HSE12s run on MgRh₂, (101̄0) slab, about 13 Å thick, with Al for the outermost Mg finished: E_vac − EF = 4.5 eV
r2SCAN+SOC run on N₆ScY₂Zr₃ in C2/m, (0 1 0) face, 14.7 Å film finished: E_vac − EF = 2.8 eV
DFT-LDA run on Ge₂PdSrZn in I4̄m2, (1 0 0) face, 4.3 Å film finished: E_vac − EF = 3.5 eV
hybrid DFT (HSE06) run on Ba₄Mg₅Y, (110) slab, about 12 Å thick (on the ordered crystal's own axes), with Sr for the outermost Ba finished: E_vac − EF = 2.8 eV
DFT (r2SCAN) run on Pt₃Ru₂ in R3̄m, (101̄1) face, 4.7 Å film finished: E_vac − EF = 5.2 eV
r2SCAN+SOC run on ZrMoGe in Pnma, (010) surface, 5.3 Å film finished: E_vac − EF = 4.0 eV
hybrid DFT (HSE06) run on Cr₂MoN₄Nb in P3m1, (112̄0) face, 4.2 Å film finished: E_vac − EF = 3.8 eV
hybrid DFT (HSE06) run on LiLuNiGe in F-43m, (110) surface, 4.3 Å film finished: E_vac − EF = 3.2 eV
optPBE-vdW run on Ir in P6₃/mmc, (0001) face, 6.6 Å film finished: E_vac − EF = 5.9 eV; vs experiment: Ir (fcc, Fm-3m): work function = 5.27 eV
DFT (PBEsol) run on CoGe₂, (100) slab, about 7 Å thick, with Ni for the outermost Co finished: E_vac − EF = 4.7 eV
r2SCAN+D3(BJ) run on Bi₂CaNbO₈ in Cmmm, (0 1 0) face, 10.7 Å film finished: E_vac − EF = 6.0 eV
r2SCAN+SOC run on Al₂Ir₃Mo in P4/mmm, (1 1 0) face, 12.2 Å film finished: E_vac − EF = 4.8 eV
DFT (PBEsol) run on CoInRhSc in F4̄3m, (1 1 0) face, 11.0 Å film finished: E_vac − EF = 4.3 eV
DFT (r2SCAN) run on MnPd2Sn in Fm-3m, (110) surface, 6.7 Å film finished: E_vac − EF = 4.5 eV
TM run on Al₃Ga₈ in C2/m, (1 0 0) face, 12.8 Å film finished: E_vac − EF = 4.3 eV
DFT (r2SCAN) run on Ag₆BaSr₂ in P6/mmm, (101̄0) face, 21.4 Å film finished: E_vac − EF = 3.3 eV
SOGGA run on Nb5Ir4Pd in P4/mmm, (101) surface, 11.2 Å film finished: E_vac − EF = 4.2 eV
SG4 run on Nb2Mo in I4/mmm, (100) surface, 8.0 Å film finished: E_vac − EF = 3.7 eV
SG4 run on Y2Rh3Si in P63/mmc, (10-10) surface, 14.2 Å film finished: E_vac − EF = 3.1 eV
hybrid DFT (HSE06) run on Hf6Si2P in P-62m, (10-10) surface, 12.4 Å film finished: E_vac − EF = 3.9 eV
DFT (r2SCAN) run on Al₂Ge₂Yb, (0001) slab, about 14 Å thick, with In for the outermost Al finished: E_vac − EF = 3.6 eV
r2SCAN+D3(BJ) run on Se₆Sn₂V in R3̄, two-dimensional structure, 1 layer finished: E_vac − EF = 6.0 eV
DFT (PBEsol) run on AuBaMg₂Pt in I4mm, (1 0 0) face, 6.6 Å film (remark: doubtful) finished: E_vac − EF = 3.4 eV
DFT-LDA run on Mo₃S₄Se₄Ta, two-dimensional structure (remark: doubtful) finished: E_vac − EF = 5.7 eV